Simulation summary

We ran DFT-PBE on ZrTiNbN3 (Imm2) and found that its electronic density of states near the Fermi level (within about 0.2 eV) is 0.404 states/eV per atom.

We ran DFT-PBEsol on Nb2C (P-3m1) and found that its electronic density of states near the Fermi level (within about 0.2 eV) is 0.482 states/eV per atom.

When a (11-20) slab of trigonal AlNbHfC (P-3m1) (8.0 Å thick) is calculated with DFT-PBE, the electronic density of states near the Fermi level (within about 0.2 eV) is 0.685 states/eV per atom.

We ran WC on a (110) slab of L21 AlCo<sub>2</sub>V (6.0 Å thick) and found that its electronic density of states near the Fermi level (within about 0.2 eV) is 0.961 states/eV per atom, its spin polarisation in the vicinity of the Fermi level is 1.90 % and its largest on-site spin moment is 0.224 μB.

We ran PBE+D3(BJ) on a (11-20) slab of hexagonal Al<sub>2</sub>Sn (P6<sub>2</sub>22) (11.2 Å thick) (remark: doubtful) and found that its electronic density of states near the Fermi level (within about 0.2 eV) is 0.425 states/eV per atom.

When trigonal GePb<sub>3</sub>C<sub>3</sub>Sn (P3m1) is calculated with AM05, the electronic density of states near the Fermi level (within about 0.2 eV) is 0.148 states/eV per atom.

When a (001) slab of tetragonal Pt<sub>4</sub>Ir (I4/m) (7.9 Å thick) is calculated with DFT-PBE, the electronic density of states near the Fermi level (within about 0.2 eV) is 1.575 states/eV per atom.

We ran WC on a (110) slab of cubic AgMg<sub>2</sub>Li (Fm-3m) (7.1 Å thick) and found that its electronic density of states near the Fermi level (within about 0.2 eV) is 0.536 states/eV per atom.

We ran WC on a (001) slab of osbornite (titanium(III) nitride) (12.6 Å thick) and found that its electronic density of states near the Fermi level (within about 0.2 eV) is 0.351 states/eV per atom.

When D019 Mg<sub>0.25</sub>Cd<sub>0.75</sub> is calculated with DFT-PBE, the electronic density of states near the Fermi level (within about 0.2 eV) is 0.323 states/eV per atom.

We ran DFT (LDA) on the (001) surface of InGaBi2 (P-4m2) (19.0 Å film) (remark: doubtful: the k-mesh, or the interpolation on it, may be too coarse) and found that its electronic density of states near the Fermi level (within about 0.2 eV) is 0.295 states/eV per atom.

When orthorhombic W<sub>3</sub>NbC<sub>4</sub> (Imm2) is calculated with DFT-PBE, the electronic density of states near the Fermi level (within about 0.2 eV) is 0.392 states/eV per atom.

When a (100) slab of monoclinic PbAl (C2/m) (21.1 Å thick) is calculated with DFT-PBEsol, the electronic density of states near the Fermi level (within about 0.2 eV) is 0.470 states/eV per atom.

When a (010) slab of orthorhombic ordered Zr<sub>0.5</sub>Ti<sub>0.5</sub>Si (Pmc2<sub>1</sub>) (5.1 Å thick) is calculated with DFT-r2SCAN, the electronic density of states near the Fermi level (within about 0.2 eV) is 1.069 states/eV per atom.

We ran RPBE on a (001) slab of rutile molybdenum(IV) oxide (P4<sub>2</sub>/mnm) (6.3 Å thick) (remark: doubtful: the cells may differ in a second way, such as a distortion that only some of them made, so their differences needn't come from the stated change) and found that its electronic density of states near the Fermi level (within about 0.2 eV) is 0.329 states/eV per atom and its largest on-site spin moment is 0.001 μB.

We ran DFT-PBEsol on a (001) slab of rock-salt zirconium(III) nitride (Fm-3m) (11.4 Å thick) and found that its electronic density of states near the Fermi level (within about 0.2 eV) is 0.331 states/eV per atom.

We ran DFT-PBE on the (11-20) surface of 1H-CaAlSi (P-6m2) (6.3 Å film) and found that its electronic density of states near the Fermi level (within about 0.2 eV) is 0.528 states/eV per atom.

When a thin film exposing the (111) face of Zn<sub>3</sub>Nb (roughly 9 Å in thickness, outermost Zn sites occupied by Ag) is calculated with AM05, the electronic density of states near the Fermi level (within about 0.2 eV) is 0.823 states/eV per atom.

When monoclinic ordered Hf<sub>0.5</sub>Ti<sub>0.5</sub>Si (P2<sub>1</sub>/m) is calculated with DFT-PBEsol, the electronic density of states near the Fermi level (within about 0.2 eV) is 0.291 states/eV per atom.

We ran PBEsol+SOC on a (110) slab of B2 RuHf (13.6 Å thick) and found that its electronic density of states near the Fermi level (within about 0.2 eV) is 0.538 states/eV per atom.

We ran DFT-PBE on trigonal RuWAl (P3m1) and found that its electronic density of states near the Fermi level (within about 0.2 eV) is 0.760 states/eV per atom and its ⟨v<sub>F</sub>⟩ is 3.880 10⁵ m/s.

We ran DFT-PBE on the (001) surface of rock-salt ScS (Fm-3m) (10.3 Å film) and found that its electronic density of states near the Fermi level (within about 0.2 eV) is 0.639 states/eV per atom.

When a (001) film of LuBi (about 12 Å thick) is calculated with PBE+D3(BJ), the electronic density of states near the Fermi level (within about 0.2 eV) is 0.126 states/eV per atom.

We ran DFT-PBE on a thin film exposing the (010) face of ordered Ba<sub>0.5</sub>Sr<sub>0.5</sub>Mg (~8 Å thick, indexed on the ordered crystal's axes, outermost Ba replaced by Rb) and found that its electronic density of states near the Fermi level (within about 0.2 eV) is 0.904 states/eV per atom.

We ran DFT-PBEsol on a (110) slab of tetragonal Al<sub>2</sub>CuCo (P4/mmm) (6.1 Å thick) and found that its electronic density of states near the Fermi level (within about 0.2 eV) is 0.579 states/eV per atom and its spin polarisation in the vicinity of the Fermi level is -9.60 %.

We ran DFT-r2SCAN on a nanosheet of monoclinic SbTaSe<sub>4</sub> (Cm) (N = 2 layers) and found that its electronic density of states near the Fermi level (within about 0.2 eV) is 0.273 states/eV per atom.

When tetragonal palladium diarsenide (I4/mmm) is calculated with r²SCAN+rVV10, the electronic density of states near the Fermi level (within about 0.2 eV) is 0.397 states/eV per atom and the ⟨v<sub>F</sub>⟩ is 8.136 10⁵ m/s.

When a (110) slab of tetragonal GeAlAsSe (P4/mmm) (10.9 Å thick) is calculated with rVV10, the electronic density of states near the Fermi level (within about 0.2 eV) is 0.223 states/eV per atom.

We ran DFT-PBEsol on trigonal Sn<sub>2</sub>CuCo (P-3m1) and found that its electronic density of states near the Fermi level (within about 0.2 eV) is 0.636 states/eV per atom and its ⟨v<sub>F</sub>⟩ is 5.456 10⁵ m/s.

We ran revPBE on a thin film exposing the (110) face of SnHgTi<sub>2</sub> (~7 Å thick ({101} of the parent tetragonal lattice), outermost Hg replaced by Zn) and found that its electronic density of states near the Fermi level (within about 0.2 eV) is 0.855 states/eV per atom, its spin polarisation in the vicinity of the Fermi level is -8.99 % and its largest on-site spin moment is 0.724 μB.

We ran PW91 on the (001) surface of B20 MnSi (P213) (6.8 Å film) and found that its electronic density of states near the Fermi level (within about 0.2 eV) is 0.592 states/eV per atom, its spin polarisation in the vicinity of the Fermi level is -34.97 % and its largest on-site spin moment is 2.735 μB.

When 1T-titanium(IV) selenide is calculated with DFT-PBE, the electronic density of states near the Fermi level (within about 0.2 eV) is 0.309 states/eV per atom and the ⟨v<sub>F</sub>⟩ is 4.178 10⁵ m/s.